Calculated properties

According to r2SCAN+U, a Tl$_4$Ni$_3$PdO$_{14}$(10-11) slab [#166] (no spin) (remark: may be polar) has a surface energy per unit area of 1.4 J m⁻².
At the r2SCAN+rVV10 level, pyrite-type PtSb2 [Pa-3] shows a mass per unit volume of 10.71 g/cc, an energy relative to competing phases of -199 meV per atom, a cohesive energy (E$_{coh}$) of 4.43 eV atom⁻¹ and a density of states at the Fermi level of 0.04 per eV per atom. Measurements on it find a density of 10.964 g/cm³ (300 K).
According to r²SCAN, HfZr$_5$N$_8$ [#8] has a modulus of rigidity (G) of 126 GPa and a Young's modulus E of 322 GPa.
At the r²SCAN level, Cs$_3$TaSb$_8$ [#5] shows a mass per unit volume of 4.48 g/cc, an energy relative to competing phases of 46 meV per atom and a cohesive energy (E$_{coh}$) of 2.87 eV atom⁻¹.
At the PBEsol, with HSE06's band energies level, Bi$_2$O$_2$S [#58] shows a percentage of n-type resistivity due to acoustic-phonon scattering, rounded to the nearest 5% of 0.00 %, an electron momentum relaxation time of 30 fs, a μ$_e$ (best axis, full e–ph matrix elements) of 260 cm² V⁻¹ s⁻¹, a magnitude of the Seebeck coefficient at an electron concentration of 10¹⁸ cm⁻³ in that model of 270 μV K⁻¹, an n-type density-of-states effective mass from HSE06 bands of 0.24 m₀ and a percentage of hole resistivity due to acoustic phonon scattering (rounded to the nearest 5%) of 0.00 %.
At the r2SCAN+D4 level, the (0001) surface of PtSeS [R3m] shows a surface energy per unit area of 0.2 J m⁻².
According to r²SCAN, ZnSeS$_2$ [#40] has a magnetic moment of 0.0 Bohr magnetons per atom.
According to linear response in r2SCAN, ScCoB$_2$ [#63] (spin-orbit: if heavy) has a λ$_e$-ph of 0.32.
At the r²SCAN level, the (110) surface of ScZr4N4 [I4/m] shows a surface energy per unit area of 2.1 J m⁻².
According to r²SCAN, Be$_2$PN$_3$ [#9] has a volume per atom of 8 A^3/atom.
According to r²SCAN, Dy$_2$NiCu$_3$Si$_4$ [#115] has a bulk modulus of 133 GPa.
According to HSE06, SiO$_2$ [#167] has a calculated band gap of 7.6 eV. Experimentally, SiO2 (amorphous) has a band gap of 8.9 eV (approximate).
According to r²SCAN, SrGa5Si [P4/mmm] has an energy width of the hyperbolic regime of 0.73 eV, a CIELAB chroma of 2, a L* of 87, a CIE a* of 0.00, a b* value of -2 and a smallest principal value of ħω_p of 1.83 eV.
At the r²SCAN level, Mg$_2$TiGeO$_6$ [#146] shows a volume per atom of 10 A^3/atom.
At the r²SCAN level, Hf$_2$Zr$_2$CN$_3$ [#166] shows a ratio of the two largest principal plasma energies (smaller/larger) of 1, a flat-surface absorptance averaged over the solar spectrum of 23 %, a daylight transmittance at a film thickness of 10 nm of 76 %, a plasmonic quality factor −ε$_1$/ε$_2$ at 532 nm of 2.03, a reflectance (532 nm) of 69 % and a reflectance contrast between polarisations at 532 nm of 8 points.
At the r²SCAN level, Ni3BeZn2 [P-3m1] shows a modulus of rigidity (G) of 49 GPa and a Young's modulus E of 135 GPa.
According to HSE06, Mg3Be2O2N2 [R-3m] has an ε$_s$ of 11.
At the r²SCAN level, RhPO$_4$ [#74] shows a modulus of rigidity (G) of 73 GPa and a Young's modulus E of 183 GPa.
According to r²SCAN, CaIrSi [#129] has a ΔH$_f$ of -0.9 eV atom⁻¹.
According to HSE06, BaSr$_3$O$_4$ [#148] has a calculated band gap of 4.3 eV.
At the r2SCAN+rVV10 level, TlCu$_3$Se$_2$ [#12] shows a bulk modulus of 53 GPa.
At the HSE06 level, Li$_2$MgCrRe$_2$B$_6$P$_{12}$ [#8] shows a mass per unit volume of 4.67 g/cc and an energy relative to competing phases of 115 meV per atom.
According to r²SCAN, half-Heusler VCoSn [F-43m] has a volume per atom of 16 A^3/atom.
At the PBEsol level, Ti$_3$C$_2$Se [#164] shows a magnetic moment of 0.0 Bohr magnetons per atom.
At the HSE06 level, Ba$_4$Pb$_4$Ti$_3$Nb$_4$O$_{24}$ [#8] shows a calculated lowest direct bandgap of 4.01 eV, a calculated E$_g$^SOC of 3.71 eV, a mass per unit volume of 7.13 g/cc and an energy relative to competing phases of 18 meV per atom.
According to r²SCAN, VP$_2$O$_7$ [#14] has a mass per unit volume of 2.55 g/cc, an energy relative to competing phases of 8 meV per atom and a cohesive energy (E$_{coh}$) of 5.54 eV atom⁻¹.
According to HSE06, HgCd$_2$ZnSb$_4$ [#7] has a calculated lowest direct bandgap of 0.50 eV.
According to HSE06, ZrTi3O8 [P2/c] has an electronic contribution to the dielectric constant of 4.85, a minimum optical phonon frequency at q = 0 of 111 cm-1 and a highest optical phonon frequency for q → 0 including the nonanalytic term of 869 cm-1.
At the rev-vdW-DF2 level, Sn(NH$_3$)BrCl [#8] shows a mass per unit volume of 3.30 g/cc and an energy relative to competing phases of -2 meV per atom.
According to r2SCAN+rVV10, the (01-1) surface of K4Te3S3 [P1] has a surface energy per unit area of 0.3 J m⁻².
According to r2SCAN+U, K$_7$Ba$_5$Cu$_7$O$_{12}$ [#8] has a ΔH$_f$ of -1.7 eV atom⁻¹.
According to r2SCAN+rVV10, Au2SiTe3 [Cc] has a mass per unit volume of 8.00 g/cc, an energy relative to competing phases of 72 meV per atom and a cohesive energy (E$_{coh}$) of 3.34 eV atom⁻¹.